Within DD-PBE0 on HSE06 geometries, Hf on Al's site next to interstitial H in wurtzite AlN in P63mc (charge +1, spin 1/2, about Cs symmetry, nucleus: Al with 4 N at 1.88 to 1.90 Å, 4.06 Å from the atom with the most spin) (remark: this charge is never the stable one) is found to have a quadrupole coupling constant C_Q(²⁷Al) of 3.23 MHz and a spin density integrated over the atom's Voronoi cell of 0.009 electrons.